Simulation summary

According to r2SCAN meta-GGA, Ga_Si in tetragonal Ag3SiTe4 [#121] (1 of 5 replaced) has a substitutional energy of -0.46 eV.

According to rev-vdW-DF2, Ba substituting for Nb in δ′-NbN [P63/mmc] (1 in 24) (remark: doubtful: it includes the strain energy of another functional's geometry) has a substitutional energy of 6.09 eV.

At the rVV10 level, a nanosheet of orthorhombic ZrSnSe4 [#36] (layer number N = 1) shows a directionally averaged hole effective mass (harmonic mean) of 0.458 m_e.

According to GGA-PBEsol, tetragonal Ta2WAl [#123] has a density of states N(E) averaged over approximately E_F ± 0.4 eV of 0.589 states/eV per atom, an isotropic shear modulus μ (Hill approximation) of 92.58 GPa, an E_VRH of 241.9 GPa, an elastic stiffness constant C11 of 291.0 GPa, an elastic stiffness constant C12 of 180.6 GPa and an elastic stiffness constant C13 of 153.5 GPa.

According to HSE12s, v_Ti× (site 4 of 4) in tetragonal Ti4Cu3Al [#99] (periodic cell with 32 atoms) has a density of states N(E) averaged over approximately E_F ± 0.4 eV of 0.414 states/eV per atom.

According to HSE06 hybrid DFT, a (111)-oriented surface of cubic carbon (C) [#227] (8.2 Å slab, dangling bonds saturated with H) has a theoretical E_g^dir of 3.567 eV. When bulk C (diamond, Fd-3m) is measured, the smallest direct gap is 7.3 eV (298 K).

According to r2SCAN meta-GGA, Sn_Ge (7-fold site) in orthorhombic Pt3Ge2 [#63] (1 of 12 replaced) has a unit-cell edge length a of 3.501 Å, a lattice constant b of 12.32 Å, a lattice parameter c of 7.622 Å, a doped-site bond distance d_avg, averaged over the 7 nearest neighbours of 2.671 Å and a ΔV/V (per-atom volumes) of 1.374 %.

At the r2SCAN meta-GGA level, v_Sn× in orthorhombic strontium orthostannate (Sr2SnO4) [#55] (28 atoms per supercell, pure elements as reference) shows an E_form of 10.79 eV.

At the rVV10 level, Nb_Mn in orthorhombic manganese ditelluride (MnTe2) [#63] (1 of 8 replaced) shows a unit-cell edge length a of 3.869 Å, a lattice constant b of 6.521 Å, a lattice parameter c of 12.76 Å, a doped-site bond distance d_avg, averaged over the 6 nearest neighbours of 2.821 Å and a ΔV/V (per-atom volumes) of 0.772 %.

At the r2SCAN meta-GGA level, v_Cr× in hexagonal W3Cr2N5 [#187] (periodic cell with 40 atoms) shows a spin polarisation of the electronic states near the Fermi level of 21.67 % and a total magnetic moment per cell of 12.68 μB.

According to r2SCAN meta-GGA, SrCaAuN [Cmcm] has a theoretical electronic band gap of 0.00 eV.

At the HSE06+D3(BJ) level, sudovikovite (platinum diselenide) shows a density of states N(E) averaged over approximately E_F ± 0.4 eV of 0.141 states/eV per atom.

According to GGA-PBEsol, tetragonal Fr4HfTe4 [#121] has a θ_D^el of 78.45 K.

At the HSEsol level, orthorhombic TaRu [#65] shows a density of states N(E) averaged over approximately E_F ± 0.2 eV of 0.646 states/eV per atom and a mean Fermi velocity ⟨v_F⟩ of 5.335 10⁵ m/s.

At the PET-OMAD-S (machine-learned potential) level, V16ON [Cmmm] shows a volume of 12.1 A^3/atom.

At the HSE06 hybrid DFT level, a (100)-oriented surface of tetragonal Ti6C2N [#136] (9.9-Å-thick slab) (remark: doubtful: it includes the strain energy of another functional's geometry) shows a surface energy γ of 2.97 J m-2.

According to HSE06 hybrid DFT, a (100) thin film of Ta4Ga2C (thickness: approx. 7 Å, indexing: ordered cell, substitution: Nb for outermost Ta) has a density of states N(E) averaged over approximately E_F ± 0.2 eV of 0.451 states/eV per atom.

At the HSE06 hybrid DFT level, a (010)-oriented surface of orthorhombic Mo3CoNi2Si3 [#44] (8.1-Å-thick slab) shows a density of states N(E) averaged over approximately E_F ± 0.2 eV of 0.304 states/eV per atom.

At the r2SCAN meta-GGA level, Pb_Al in rhombohedral Co2Cu2Al [#166] (1 of 7 replaced) (remark: doubtful: the cells may be in different spin or electronic states, so their differences needn't come from the stated change) shows a unit-cell edge length a of 2.625 Å, a lattice parameter c of 30.35 Å, a doped-site bond distance d_avg, averaged over the 12 nearest neighbours of 2.664 Å and a ΔV/V (per-atom volumes) of 7.171 %.

At the HSE06 hybrid DFT level, F substituting for N (next to 4 Hf and 2 Zr) in Hf3ZrN2 [C2/m] (1 in 12) shows a substitutional energy of 0.33 eV.

According to vdW-DF3-opt1, Ge_Si in hexagonal Hf5Si3 [#193] (1 of 18 replaced) has a density of states N(E) averaged over approximately E_F ± 0.4 eV of 0.496 states/eV per atom.

At the r2SCAN meta-GGA level, tetragonal TiCuAl6 [#123] shows a unit-cell edge length a of 3.897 Å and a lattice parameter c of 7.968 Å.

At the GGA-PBEsol level, a sheet of CaI2 shows an electron affinity of 2.92 eV.

According to DFT-LDA, Te_Sb in monoclinic ordered Sc2As0.5Sb0.5Bi [#10] (1 of 4 replaced) has a density of states N(E) averaged over approximately E_F ± 0.4 eV of 0.281 states/eV per atom.

According to r2SCAN meta-GGA, a (100)-oriented surface of tetragonal Ag8Ga [#139] (8.5-Å-thick slab) has a theoretical electronic band gap of 0.00 eV.

According to DFT-LDA, a (110)-oriented surface of tetragonal cadmium sulfide (CdS) [#136] (17.5-Å-thick slab) (remark: doubtful) has a WF of 5.08 eV. Measurements on CdS (P63mc) find a work function of 4.7 eV.

According to vdW-DF3-opt1, a (100)-oriented surface of orthorhombic Sc2Se [#62] (7.2-Å-thick slab) has a theoretical electronic band gap of 0.00 eV.

At the optB88-vdW level, a (311)-oriented surface of L12 TaCo3 (4.3-Å-thick slab) shows a density of states N(E) averaged over approximately E_F ± 0.2 eV of 1.416 states/eV per atom, a spin polarisation of the electronic states near the Fermi level of -35.56 % and a largest local magnetic moment (spin contribution) of 1.167 μB.

According to r2SCAN meta-GGA, v_B× in orthorhombic InBPAs [#25] (32 atoms per supercell, pure elements as reference) has an E_form of 0.14 eV.

At the DFT-LDA level, hexagonal Au3Ag3Ga [#176] shows a density of states N(E) averaged over approximately E_F ± 0.4 eV of 0.285 states/eV per atom.

At the HSE06 hybrid DFT level, a (100)-oriented surface of tetragonal LaRh2B2N [#139] (3.9-Å-thick slab) shows a theoretical electronic band gap of 0.39 eV.

At the DFT-LDA level, tetragonal Hf2NbC3 [#139] (remark: doubtful: it includes the strain energy of another functional's geometry) shows an E_form of -0.89 eV atom⁻¹.